First-principles data

- Sr₈GaRh₃O₁₆ (I4̄2m, #121): DFT (r2SCAN) mean Bader charge on strontium atoms 1.60 e, mean Bader charge on gallium atoms 2.01 e, mean Bader charge on rhodium atoms 1.66 e, mean Bader charge on oxygen atoms -1.24 e
- RhIr₂ (P3̄m1, #164): DFT (r2SCAN) mean Bader charge on rhodium atoms 0.08 e, mean Bader charge on iridium atoms -0.04 e
- Pd₃Au₂In₃ (P6₃/mcm, #193): DFT (r2SCAN) mean Bader charge on palladium atoms -0.48 e, mean Bader charge on gold atoms -0.31 e, mean Bader charge on indium atoms 0.68 e
- Sc₃NiPd₂Ga₃ (P6̄2m, #189): DFT (r2SCAN) mean Bader charge on scandium atoms 1.59 e, mean Bader charge on nickel atoms -0.86 e, mean Bader charge on palladium atoms -1.51 e, mean Bader charge on gallium atoms -0.30 e
- GdCo2CmO6 (Pmc21): r2SCAN+U mean Bader charge on gadolinium atoms 2.17 e, mean Bader charge on cobalt atoms 1.54 e, average Bader charge of Cm 2.13 e, mean Bader charge on oxygen atoms -1.23 e
- Fe₂Pd₈Ag (C2/m, #12): DFT (r2SCAN) mean Bader charge on iron atoms 0.83 e, mean Bader charge on palladium atoms -0.22 e, mean Bader charge on silver atoms 0.12 e
- YAu₃Zn₃ (R3̄, #148): DFT (r2SCAN) mean Bader charge on yttrium atoms 1.79 e, mean Bader charge on gold atoms -0.90 e, mean Bader charge on zinc atoms 0.31 e
- Rb₃BaPu₂O₉ (Cm, #8): r2SCAN+U mean Bader charge on rubidium atoms 0.87 e, mean Bader charge on barium atoms 1.61 e, mean Bader charge on plutonium atoms 2.69 e, mean Bader charge on oxygen atoms -1.07 e
- C₆H₆Cl₂KNO₃S (P2₁/c, #14): r2SCAN+rVV10 mean Bader charge on potassium atoms 0.89 e, mean Bader charge on carbon atoms -0.02 e, mean Bader charge on oxygen atoms -1.35 e, mean Bader charge on nitrogen atoms -1.17 e, mean Bader charge on hydrogen atoms 0.26 e, mean Bader charge on sulfur atoms 3.16 e
- MnGeF₆ (P2₁/c, #14): r2SCAN+U mean Bader charge on manganese atoms 1.71 e, mean Bader charge on germanium atoms 2.83 e, mean Bader charge on fluorine atoms -0.76 e
- LuNbB₄ (P6/mmm, #191): DFT (r2SCAN) mean Bader charge on lutetium atoms 1.48 e, mean Bader charge on niobium atoms 1.48 e, mean Bader charge on boron atoms -0.74 e
- Fr₃La(AsO₄)₂ (P3̄m1, #164): DFT (r2SCAN) mean Bader charge on francium atoms 0.89 e, mean Bader charge on lanthanum atoms 2.27 e, mean Bader charge on arsenic atoms 2.78 e, mean Bader charge on oxygen atoms -1.31 e
- CaYAgIn (F4̄3m, #216): DFT (r2SCAN) mean Bader charge on calcium atoms 1.34 e, mean Bader charge on yttrium atoms 1.53 e, mean Bader charge on silver atoms -1.26 e, mean Bader charge on indium atoms -1.61 e
- Tl₃Mn₂VTe₆ (C2/m, #12): r2SCAN+rVV10 mean Bader charge on thallium atoms 0.44 e, mean Bader charge on manganese atoms 0.95 e, mean Bader charge on vanadium atoms 1.14 e, mean Bader charge on tellurium atoms -0.73 e
- InSn2 (I4/mmm): DFT (r2SCAN) mean Bader charge on indium atoms 0.10 e, mean Bader charge on tin atoms -0.05 e
- La4RuSe2S (P2/m): r2SCAN+rVV10 mean Bader charge on lanthanum atoms 1.52 e, mean Bader charge on ruthenium atoms -1.85 e, mean Bader charge on selenium atoms -1.38 e, mean Bader charge on sulfur atoms -1.48 e